| Crystal | Symmetry | System | lab value | Theory | Remark | Result |
|---|---|---|---|---|---|---|
| ordered InSe₀.₂₅S₀.₇₅ | Pm, monoclinic | - | - | MS2 | - | hole mass (harmonic mean over directions) 0.333 m_e |
| Cr2 Cu1 K3 O8 | P-3m1, trigonal | at the lattice parameters of K₃NaCr₂O₈ | - | PBE+U | doubtful | hole mass (harmonic mean over directions) 8.315 m_e |
| Al3 As2 Sb1 | P3m1, trigonal | (0001) in-plane biaxial strain of -3% | - | DFT (PBE) | - | hole mass (harmonic mean over directions) 0.231 m_e; energy relative to the unstrained cell 20.41 meV/atom; mean in-plane stress, positive in tension -4.397 GPa |
| ordered Mo₀.₅W₀.₅Te₂ | P-6m2, hexagonal | - | - | DFT (PBE) | doubtful | hole mass (harmonic mean over directions) 0.540 m_e |
| Ag1 Al5 Se8 | F-43m, cubic | (001) in-plane biaxial strain of -4.5% | - | mBJ | doubtful | hole mass (harmonic mean over directions) 0.602 m_e |
| 21R-SiC | - | (0001) in-plane biaxial strain of -2% | unstrained SiC (phase not stated): hole mass = 1 m_e | DFT (PBEsol) | - | hole mass (harmonic mean over directions) 0.737 m_e; energy relative to the unstrained cell 16.20 meV/atom; mean in-plane stress, positive in tension -12.93 GPa |
| empressite (AgTe) | - | (001) in-plane biaxial strain of -1.2% | - | DFT (PBE) | - | hole mass (harmonic mean over directions) 0.682 m_e; energy relative to the unstrained cell 1.413 meV/atom; mean in-plane stress, positive in tension -0.685 GPa |
| RuO4 | C2/c | at 2 GPa | - | rev-vdW-DF2 | doubtful | hole mass (harmonic mean over directions) 2.108 m_e |
| Pb3 S3 Se2 Zn2 | R3m, rhombohedral | - | - | DFT-LDA | - | hole mass (harmonic mean over directions) 0.644 m_e |
| Ca1 O6 Sr1 Ti2 | I-42m, tetragonal | - | - | DFT (PBEsol) | doubtful | hole mass (harmonic mean over directions) 1.851 m_e |
| Au1 K1 Na4 Sb2 | R-3m, rhombohedral | - | - | r2SCAN meta-GGA | - | hole mass (harmonic mean over directions) 0.406 m_e |
| Al1 Ga1 In2 N8 Sc4 | Cm, monoclinic | - | - | DFT (PBEsol) | doubtful | hole mass (harmonic mean over directions) 0.484 m_e |